[transition-state theory on optB88-vdW//r²SCAN+rVV10] OH-terminated amorphous HfO2 (6.7 OH nm⁻²), HfCl4 adsorbed on a full inhibitor layer of butyl(dimethylamino)dimethylsilane (bound by SiMe2(nBu)(NMe2) + H* → SiC6H15* + C2H7N; 2.5 per nm²), 1.19 nm² slab cell, gas phase at 10 Pa (remark: not checked against measurements; one patch of a glass that a learned potential made; with estimated vibrations): log10(equilibrium coverage) of the molecularly adsorbed species at 250 °C, as a fraction of sites and with reactions neglected = -6.7
[transition-state theory on r²SCAN+rVV10] bare TiN(100), hydridodimethylaluminium adsorbed on a full inhibitor layer of butanethiol (bound by BuSH → C4H9S* + ½ H2; 5.6 per nm²), less one molecule per cell,, 1.78 nm² cell, gas at 10 Pa (remark: not checked against measurements; the reference layer relaxed to a lower form; with estimated vibrations): log10(equilibrium coverage) of the molecularly adsorbed species at 250 °C, as a fraction of sites and with reactions neglected = -4.0
[transition-state theory on optB88-vdW//r²SCAN+rVV10] bare noncrystalline Al2O3, bis(cyclopentadienyl)ruthenium adsorbed, 1.11 nm² slab cell, gas phase at 10 Pa (remark: not checked against measurements; includes a rearrangement of the surface; one patch of a glass that a learned potential made): log10(equilibrium coverage) of the molecularly adsorbed species at 250 °C, as a fraction of sites and with reactions neglected = -1.1
[transition-state theory on optB88-vdW//r²SCAN+rVV10] OH-terminated amorphous SiO2 (4.1 OH nm⁻²), tris(methylcyclopentadienyl)yttrium adsorbed on a full inhibitor layer of (dimethylamino)trimethylsilane (bound by SiMe3(NMe2) + H* → SiC3H9* + C2H7N; 2.8 per nm²), 1.45 nm² slab cell, gas phase at 10 Pa (remark: not checked against measurements; one patch of a glass that a learned potential made; the slab has a lower form; with estimated vibrations): log10(equilibrium coverage) of the molecularly adsorbed species at 250 °C, as a fraction of sites and with reactions neglected = -5.2
[transition-state theory on rev-vdW-DF2//r²SCAN+rVV10] Si(100)-2×1 fully covered by H–Si–Si–OH dimers with the same orientation along the row, tetrakis(dimethylamido)hafnium adsorbed on a full inhibitor layer of (dimethylamino)trimethylsilane (bound by SiMe3(NMe2) + H* → SiC3H9* + C2H7N; 3.4 per nm²), 1.18 nm² slab cell, gas phase at 10 Pa (remark: not checked against measurements; with estimated vibrations): log10(equilibrium coverage) of the molecularly adsorbed species at 250 °C, as a fraction of sites and with reactions neglected = -11.1
[transition-state theory on r²SCAN+rVV10] amorphous Si3N4 with surface densities of 4.3 NH2 and 4.3 NH per nm², bis(ethylcyclopentadienyl)ruthenium adsorbed on a full inhibitor layer of phenol (bound by phenol → C6H5O* + H*; 1.7 per nm²), 1.16 nm² slab cell, gas phase at 10 Pa (remark: not checked against measurements; one patch of a glass that a learned potential made; the slab has a lower form; with estimated vibrations): log10(equilibrium coverage) of the molecularly adsorbed species at 250 °C, as a fraction of sites and with reactions neglected = -4.9
[transition-state theory on rev-vdW-DF2//r²SCAN+rVV10] clean (110) facet of W, (cyclopentadienyl)tris(dimethylamido)hafnium adsorbed on a full inhibitor layer of benzenethiol (bound by PhSH → C6H5S* + ½ H2; 2.0 per nm²), less one molecule per cell,, 1.48 nm² slab cell, gas phase at 10 Pa (remark: not checked against measurements; with estimated vibrations): log10(equilibrium coverage) of the molecularly adsorbed species at 250 °C, as a fraction of sites and with reactions neglected = -0.2
[transition-state theory on optB88-vdW//r²SCAN+rVV10] clean (110) facet of Mo, dimethylbis(methylcyclopentadienyl)hafnium adsorbed, 1.12 nm² slab cell, gas phase at 10 Pa (remark: not checked against measurements; the adsorbed molecule has a nearly broken bond): log10(equilibrium coverage) of the molecularly adsorbed species at 250 °C, as a fraction of sites and with reactions neglected = 0.0
[transition-state theory on rev-vdW-DF2//r²SCAN+rVV10] clean (110) surface of NiAl, MoO2Cl2 adsorbed on a full inhibitor layer of aniline (bound by aniline → C6H6N* + ½ H2; 4.3 per nm²), less one molecule per cell,, 0.92 nm² slab cell, gas phase at 10 Pa (remark: not checked against measurements; with estimated vibrations): log10(equilibrium coverage) of the molecularly adsorbed species at 400 °C, as a fraction of sites and with reactions neglected = -0.5
[transition-state theory on optB88-vdW//r²SCAN+rVV10] bare Cu(111), RuO4 adsorbed on a full inhibitor layer of thiophene (bound by thiophene → C4H3S* + ½ H2; 4.7 per nm²), 1.48 nm² cell, gas at 10 Pa (remark: not checked against measurements; it binds more strongly between the inhibitors; the adsorbed precursor is ionized, so this holds only at about one per cell; with estimated vibrations): log10(equilibrium coverage) of the molecularly adsorbed species at 250 °C, as a fraction of sites and with reactions neglected = -3.1
[transition-state theory on optB88-vdW//r²SCAN+rVV10] clean (10-10) facet of Ru, MoO2Cl2 adsorbed on a full inhibitor layer of (dimethylamino)trimethylsilane (bound by SiMe3(NMe2) → SiC5H14N* + ½ H2; 2.2 per nm²), less one molecule per cell,, 0.92 nm² slab cell, gas phase at 10 Pa (remark: not checked against measurements; its electronic state is in doubt; r2SCAN+rVV10's magnetism here may be an artefact; with estimated vibrations): log10(equilibrium coverage) of the molecularly adsorbed species at 400 °C, as a fraction of sites and with reactions neglected = 0.0